DFT results

compound  symmetry  case  theory  result  measured
tetragonal Cl4O2Rb2Ru  I4/mmm, tetragonal  -  r²SCAN  density 3.171 g/cm³; mean distance to the nearest neighbour 2.400 Å; lattice constant a 7.165 Å; lattice constant c 9.096 Å; mean distance from the Rb site to its 12 nearest neighbours 3.480 Å  -
A15 GeV3  Pm-3n, cubic  uniaxial strain ∥ [110]: +2.4%  r²SCAN  density 6.998 g/cm³; mean distance to the nearest neighbour 2.429 Å; shortest distance from Ge to its first shell of neighbours 2.643 Å; longest distance from Ge to its first shell of neighbours 2.665 Å; mean transverse strain -0.835 %  -
orthorhombic NbSb2 (niobium diantimonide)  Immm, orthorhombic  -  r²SCAN  density 7.595 g/cm³; mean distance to the nearest neighbour 2.795 Å; lattice constant a 5.379 Å; lattice constant b 5.882 Å; lattice constant c 9.299 Å; mean distance from the Nb site to its 8 nearest neighbours 3.018 Å  NbSb2 (monoclinic, C2/m): density = 8.22 g/cm³
Al4N2PAs  I-42m  -  r²SCAN  density 3.302 g/cm³; mean distance to the nearest neighbour 2.077 Å; lattice constant a 4.967 Å; lattice constant c 9.860 Å; mean distance from the Al site to its 4 nearest neighbours 2.159 Å  -
orthorhombic Be3HgSTe3  Amm2, orthorhombic  -  r²SCAN  density 5.711 g/cm³; mean distance to the nearest neighbour 2.332 Å; lattice constant a 4.035 Å; lattice constant b 8.052 Å; lattice constant c 11.50 Å; mean distance from the Be site to its 4 nearest neighbours 2.417 Å  -
tetragonal K2Se4TaTl  I-42m, tetragonal  -  r²SCAN  density 5.026 g/cm³; mean distance to the nearest neighbour 2.732 Å; lattice constant a 8.039 Å; lattice constant c 7.970 Å; mean distance from the K site to its 4 nearest neighbours 3.313 Å  -
Zn2SnGeO6  R3  -  HSE  density 6.527 g/cm³; mean distance to the nearest neighbour 1.940 Å; lattice constant a 5.141 Å; lattice constant c 13.94 Å; mean distance from the Ge site to its 6 nearest neighbours 1.912 Å  -
orthorhombic AuCu2La3Mg3Zn3  Imm2, orthorhombic  -  r²SCAN  density 6.481 g/cm³; mean distance to the nearest neighbour 3.012 Å; lattice constant a 4.951 Å; lattice constant b 14.90 Å; lattice constant c 7.014 Å; mean distance from Cu to its 8 nearest neighbours 3.026 Å  -
orthorhombic AuKNaP  Ama2, orthorhombic  -  r²SCAN  density 4.790 g/cm³; mean distance to the nearest neighbour 2.746 Å; lattice constant a 6.068 Å; lattice constant b 7.165 Å; lattice constant c 9.250 Å; mean distance from the Na site to its 15 nearest neighbours 3.518 Å  -
orthorhombic CaMg3O4  Cmmm, orthorhombic  -  r²SCAN  density 3.518 g/cm³; mean distance to the nearest neighbour 2.145 Å; lattice constant a 6.193 Å; lattice constant b 8.743 Å; lattice constant c 3.086 Å; mean distance from the Ca site to its 6 nearest neighbours 2.269 Å  -
hexagonal NOs2  P63/mmc, hexagonal  -  r²SCAN  density 19.31 g/cm³; mean distance to the nearest neighbour 2.175 Å; lattice constant a 2.756 Å; lattice constant c 10.32 Å; mean distance from the Os site to its 3 nearest neighbours 2.175 Å  -
InScCu4  F-43m  -  r²SCAN  density 7.968 g/cm³; mean distance to the nearest neighbour 2.621 Å; lattice constant a 7.014 Å; mean distance from the Sc site to its 16 nearest neighbours 2.940 Å  -
cubic AgAlPtW  F-43m, cubic  -  r²SCAN  density 13.83 g/cm³; mean distance to the nearest neighbour 2.716 Å; lattice constant a 6.273 Å; mean distance from the W site to its 8 nearest neighbours 2.716 Å  -
Mg4IrPtSi2  P-6m2  -  r²SCAN  density 6.713 g/cm³; mean distance to the nearest neighbour 2.626 Å; lattice constant a 4.223 Å; lattice constant c 8.660 Å; mean distance from the Si site to its 3 nearest neighbours 2.438 Å  -
rhombohedral SeTi3  R-3c, rhombohedral  -  r²SCAN  density 4.947 g/cm³; mean distance to the nearest neighbour 2.435 Å; lattice constant a 5.701 Å; lattice constant c 15.92 Å; mean distance from the Se site to its 6 nearest neighbours 2.435 Å  -
tetragonal AuSn2Zr  P4/mmm, tetragonal  -  r²SCAN  density 10.26 g/cm³; mean distance to the nearest neighbour 3.059 Å; lattice constant a 4.577 Å; lattice constant c 4.059 Å; mean distance from the Sn site to its 12 nearest neighbours 3.118 Å  -
trigonal HfSe6TiZr  P312, trigonal  -  r2SCAN+rVV10  density 5.995 g/cm³; mean distance to the nearest neighbour 2.601 Å; lattice constant a 6.414 Å; lattice constant c 6.153 Å; mean distance from Ti to its 6 nearest neighbours 2.582 Å; mean distance from Zr to its 6 nearest neighbours 2.679 Å  -
NaScSTe  Cc  -  r²SCAN  density 3.662 g/cm³; mean distance to the nearest neighbour 2.683 Å; lattice constant a 8.513 Å; lattice constant b 11.44 Å; lattice constant c 5.740 Å; β of the conventional cell 132.4 °  -
rhombohedral Cu3Pd4  R3, rhombohedral  -  r²SCAN  density 10.77 g/cm³; mean distance to the nearest neighbour 2.620 Å; lattice constant a 7.093 Å; lattice constant c 6.541 Å; mean distance from the Pd site to its 12 nearest neighbours 2.684 Å  -
tetragonal Se (selenium)  I4/mmm, tetragonal  -  rev-vdW-DF2  density 5.155 g/cm³; lattice constant a 3.161 Å; lattice constant c 10.19 Å  Se (hexagonal chains, P3121): density = 4.81 g/cm³ (298 K)
hexagonal CuGeZr  P-62m, hexagonal  -  r²SCAN  density 7.756 g/cm³; mean distance to the nearest neighbour 2.597 Å; lattice constant a 6.555 Å; lattice constant c 3.924 Å; mean distance from the Cu site to its 12 nearest neighbours 2.825 Å  -
hexagonal Co6GaPb4Zn  P6/mmm, hexagonal  -  GGA-PBEsol  density 10.85 g/cm³; mean distance to the nearest neighbour 2.601 Å; lattice constant a 5.156 Å; lattice constant c 8.761 Å; mean distance from the Pb site to its 6 nearest neighbours 2.648 Å  -
cubic KNaTe  F-43m, cubic  -  r²SCAN  density 2.671 g/cm³; mean distance to the nearest neighbour 3.371 Å; lattice constant a 7.785 Å; mean distance from the K site to its 4 nearest neighbours 3.371 Å  -
hexagonal Ni2B (dinickel boride)  P63/mmc, hexagonal  -  r²SCAN  density 7.813 g/cm³; mean distance to the nearest neighbour 1.999 Å; lattice constant a 2.574 Å; lattice constant c 9.496 Å; mean distance from the Ni site to its 3 nearest neighbours 1.999 Å  Ni2B (CuAl2 type, I4/mcm): density = 7.9 g/cm³
monoclinic S2Se4W2Zr  C2, monoclinic  -  rVV10  density 7.088 g/cm³; mean distance to the nearest neighbour 2.496 Å; lattice constant a 5.904 Å; lattice constant b 10.72 Å; lattice constant c 6.208 Å; β of the conventional cell 90.75 °  -
Cu2MgIn2Se5  Cm  -  r²SCAN  density 5.166 g/cm³; mean distance to the nearest neighbour 2.470 Å; lattice constant a 21.50 Å; lattice constant b 4.149 Å; lattice constant c 5.805 Å; β of the conventional cell 105.6 °  -
orthorhombic Al3As4Ga2P  Imm2, orthorhombic  -  r²SCAN  density 4.098 g/cm³; mean distance to the nearest neighbour 2.433 Å; lattice constant a 3.982 Å; lattice constant b 3.983 Å; lattice constant c 28.15 Å; mean distance from the Al site to its 4 nearest neighbours 2.441 Å  -
MgBeSi2P4  I-4  -  r²SCAN  density 2.366 g/cm³; mean distance to the nearest neighbour 2.269 Å; lattice constant a 5.365 Å; lattice constant c 10.41 Å; mean distance from Mg to its 4 nearest neighbours 2.467 Å; mean distance from Be to its 4 nearest neighbours 2.233 Å  -
AgNiP  P-6m2  -  GGA-PBEsol  density 7.693 g/cm³; mean distance to the nearest neighbour 2.371 Å; lattice constant a 3.749 Å; lattice constant c 3.503 Å; mean distance from the Ag site to its 12 nearest neighbours 2.784 Å  -
cubic Cu3GeN  Pm-3m, cubic  -  r²SCAN  density 7.429 g/cm³; mean distance to the nearest neighbour 2.143 Å; lattice constant a 3.957 Å; mean distance from the Cu site to its 2 nearest neighbours 1.979 Å  -
trigonal PtSe3TeZr  P3m1, trigonal  -  r2SCAN+rVV10  density 7.332 g/cm³; mean distance to the nearest neighbour 2.635 Å; lattice constant a 3.787 Å; lattice constant c 11.87 Å; mean distance from the Pt site to its 6 nearest neighbours 2.527 Å  -
tetragonal AsBi2In4Sb  I-4, tetragonal  -  r²SCAN  density 6.377 g/cm³; mean distance to the nearest neighbour 2.756 Å; lattice constant a 6.548 Å; lattice constant c 13.04 Å; mean distance from the In site to its 4 nearest neighbours 2.835 Å  -